{"compound": "amorphous InGaZnO4", "system": "O atom (bonded to 1 In and 2 Ga; 3.11 Å from the defect) at interstitial H (charge -1; as H on metal; nearest metals Ga at 1.6 Å, Zn at 2.9 Å, Ga at 3.2 Å, In at 3.2 Å and Ga at 3.3 Å)", "method": "HSE06 on r2SCAN geometries", "remark": "such values missed their lab check; a learned potential made the glass; usually not the lowest form at this charge", "C_Q(¹⁷O) [MHz]": -4.53}